Crystal, Symmetry, Case, Theory, Remark, Result
AlSb, F-43m, "interstitial O, with the pure elements as reservoirs", rev-vdW-DF2 with HSE06 band edges, a lower state may be missing; not checked against measurements, formation energy (EF = Eg/2) -2.54 eV; most stable charge state with the Fermi level at midgap -2 e
"Y-doped layered hexagonal Zn₀.₆₇Mg₀.₃₃O with charge-compensating cation vacancies (Y on 4.17%, vacancies on 2.08% of cation sites), layers held flat", -, "unstressed, disorder represented by a single Zn₂₉Mg₁₆Y₂O₄₈ quasirandom cell", HSE06 on r2SCAN+rVV10 geometries, this method missed its lab check, calculated band gap Eg (counting any defect levels) 3.20 eV
"Al-Ta co-doped m-Hf₀.₅Zr₀.₅O₂ (P21/c), 6.25 cat% Al and 6.25 cat% Ta", -, "in-plane lattice fixed to the polar phase's (001) plane at -2% biaxial strain, most stable orientation of this phase, one Hf₁₄Zr₁₄Al₂Ta₂O₆₄ special quasirandom structure", PBEsol, not checked against measurements, "pseudocubic lattice parameter, shortest axis 4.896 Å; intermediate-length cell edge in the pseudocubic setting 5.138 Å; maximum pseudocubic lattice parameter 5.333 Å"
gaseous InI2⁻, -, "singlet, anion of: indium diiodide", ωB97X-D3(BJ), -, "harmonic frequency ω_1 (of 3 modes, lowest first) 45 cm-1; harmonic frequency ω_2 (of 3 modes, lowest first) 143 cm-1; harmonic frequency ω_3 (of 3 modes, lowest first) 152 cm-1"
"Mo(110), with half a layer of O in threefold hollows (2×1)", -, "Cl atom (bonded to 3 Mo of the surface) of the adsorbed product of the step TiCl4 → TiCl3* + Cl*, coverage 0.89 per nm²", PBEsol ΔSCF on r2SCAN+rVV10 geometries, not checked against measurements; the product may have lower forms, Cl 2p3/2 core-level shift (CLS) from Cl bound to Ti in gas-phase TiCl₄ after conversion to the vacuum scale by adding the adsorbate-free surface's work function -1.92 eV
amorphous oxide with a metal composition of In:Ga:Zn = 1:1:4, -, "O atom (bonded to 4 Zn; 3.74 Å from the defect) at interstitial H (charge +1; as a hydroxyl; nearest metals Zn at 2.3 Å, Zn at 2.4 Å, Zn at 2.4 Å, Zn at 2.6 Å and Zn at 2.7 Å)", r²SCAN, such values missed their lab check; a learned potential made the glass; includes a lasting rearrangement of the glass, ¹⁷O NMR quadrupolar coupling parameter C_Q -2.18 MHz; asymmetry parameter η of the electric field gradient tensor 0.21
the aqueous cleavage of the Si-O bond of Si(OSiH3)2F-OSiH3 (a cluster model of SiO2) by water (helped by H2SO4), -, "3 further explicit waters, etchant at 1 mol/L, its parts already together, an alternative to the lowest path found, associative path", ωB97M-V/SMD//B3LYP-D4, this method missed its lab check, Gibbs free energy barrier at 25 °C (largest rise from the reactants or any preceding minimum) 76.8 kJ/mol
reaction Al(acac)(CH3)* → Al(CH3)* + acac* on Al-terminated θ-CuAl2(001), -, acac: acetylacetonate, rev-vdW-DF2, the surface itself rearranges, "aluminum-oxygen distance in the activated complex (bond being broken) 2.52 Å; magnitude of the imaginary vibrational wavenumber at the saddle point, slab kept rigid 114 cm-1; ZPE(TS) − ZPE(reactant state) -0.04 eV"
reaction Co(EtCp)2(g) + 2 SiH2I2(g) → CoSi2(s) + 2 cyclo[C(CHCH3)CHCHCHCH](g) + H2(g) + 4 HI(g), -, -, ωB97M-V with measured sublimation enthalpies and rev-vdW-DF2's formation energy of the solid, this method missed its lab check, ΔHr at 298 K 2.44 eV
SiBr⁺ + I + 2e⁻ channel in electron ionization of gaseous SiBrI, -, -, CCSD(T)//ωB97X-D3(BJ), not checked against measurements, reaction threshold energy from thermochemistry at 0 K 10.09 eV
otherwise clean germanium (001)-(2×1) surface, -, "reaction Cl* + H* → HCl(g) (recombinative desorption) at neighbouring atoms of two dimers in one row (Ge-Cl and Ge-H), 2.56 nm² simulation cell", transition-state theory on rev-vdW-DF2//r2SCAN+rVV10, r2SCAN+rVV10 missed its lab check on barriers; the products lie above the transition state, "log k (base 10, s⁻¹), 300 °C 3.1; log k (base 10, s⁻¹), 400 °C 4.6; log k (base 10, s⁻¹), 500 °C 5.6"
Al substituting for Sc at the coincidence interface of Al3Sc(111) with N-terminated WC-type TaN(0001), -, "one antisite atom per 0.87 nm², matched at 1:4 surface cells, rotated by 0°, TaN strained by -1.6% and -1.6%", r²SCAN, "not checked against measurements; an idealized interface, with no sites tried inside the TaN; the conductor would break within itself first; the fracture surfaces are metastable", free-surface segregation energy from a substitutional site in bulk Al3Sc (negative if bound) (antisite atom on the TaN fracture surface) -2.41 eV